DFT results

Ru6AlSi5 (Immm)
functional: DFT (r2SCAN)
avg. Im ε_inter for λ from 800 to 2500 nm: 5.4

monoclinic MgIn₂Te₂Se₂ (C2, no. 5)
functional: hybrid DFT (HSE06)
computed Eg: 1.90 eV

trigonal rubidium thallium plutonium fluoride (RbTlPuF₆) (P3̄1c, no. 163)
functional: r2SCAN+U
electric field gradient Vzz at F: 3.92 ×10²¹ V/m²
F-site field-gradient asymmetry parameter: 0.21

orthorhombic intermetallic V₃Fe₂Pt₃ (Immm, no. 71)
functional: DFT (r2SCAN)
V-3d N(EF) per eV per V atom: 0.92
Fe-3d N(EF) per eV per Fe atom: 0.46
Pt-5d N(EF) per eV per Pt atom: 0.29

InPuBr4 (C2/c)
functional: r2SCAN+rVV10 shifted to the HSE06 gap
principal refractive index at 589 nm (axis inclined 55° to c): 2.01
refractive index along the b axis at 589 nm: 2.04
589 nm refractive index along an indicatrix axis inclined at 18° to a: 2.07

hexagonal CsUPo₂ (P6₃/mmc, no. 194)
functional: r2SCAN+rVV10
enthalpy of formation: -0.99 eV atom⁻¹

LiEuGe2 (Pnma)
functional: DFT (r2SCAN)
avg. Im ε_inter for λ from 800 to 2500 nm: 16

tetragonal intermetallic Hf₂Au₂In (P4₂/mnm, no. 136)
functional: DFT (r2SCAN)
bare Drude plasma energy: 2.48 eV
unscreened plasma energy (minimum over polarisation directions): 1.79 eV
lowest-energy plasmon: 13.06 eV
−ε1/ε2 at 633 nm: 0.01
absorptance averaged over the solar spectrum in the opaque limit: 43 %
visible light transmittance of a 10 nm film: 20 %

Cs2MnNp2S6 (C2/m)
functional: r2SCAN+rVV10 shifted to the HSE06 gap
refractive index along c* at a wavelength of 589 nm: 2.18
refractive index for 589 nm light polarised at an angle of 33° to the b-axis: 2.55
589 nm refractive index along an indicatrix axis inclined at 33° to a: 2.73

monoclinic potassium cerium selenide (K₂CeSe₃) (C2/m, no. 12)
functional: hybrid DFT (HSE06)
computed Eg: 2.06 eV

tetragonal cesium rubidium lead chloride (CsRbPbCl₄) (I4mm, no. 107)
functional: r2SCAN+rVV10
me* (DOS): 0.99 m₀
effective density of states at the conduction band edge at 300 K: 2.5e+19 per cm³
energy of the next conduction band above the lowest one: 0.00 eV
hole effective mass: 0.39 m₀
density-of-states mass md* for holes: 1.2 m₀
valence band effective density of states Nv at 300 K: 3.1e+19 per cm³

VFeRu2 (Fm-3m)
functional: DFT (r2SCAN)
remark: metallic, and in good metals electrons carry most of the heat
B/G: 2.04
compressional wave velocity: 6.61 km s⁻¹
transverse sound velocity: 3.60 km s⁻¹
average elastic wave velocity vm: 4.02 km s⁻¹
T_Debye: 505 K
minimum lattice thermal conductivity κ_min: 1.4 W/(m·K)

orthorhombic NH₄F·NH₃ (Pca2₁, no. 29)
functional: r2SCAN with spin–orbit coupling
spin-orbit-induced spin splitting in the valence band: 0.00 meV
conduction-band spin splitting: 0.00 meV

trigonal strontium scandium sulfide (Sr₂ScS₃) (P3̄m1, no. 164)
functional: DFT (r2SCAN)
reflectance at a wavelength of 450 nm: 12 %
reflectance at a wavelength of 550 nm: 5 %
reflectance at a wavelength of 633 nm: 12 %
reflectance at a wavelength of 650 nm: 15 %

orthorhombic radium lead selenide (RaPb₂Se₃) (Immm, no. 71)
functional: r2SCAN+rVV10
average QTAIM atomic volume of Ra: 31.0 Å3
average QTAIM atomic volume of Pb: 27.3 Å3
average QTAIM atomic volume of Se: 36.2 Å3

rhombohedral chromium tantalum sulfide (Cr₃TaS₈) (R3̄m, no. 166)
functional: DFT (r2SCAN)
Cr atomic magnetic moment μ(Cr): 2.55 μB
Ta atomic magnetic moment μ(Ta): 0.05 μB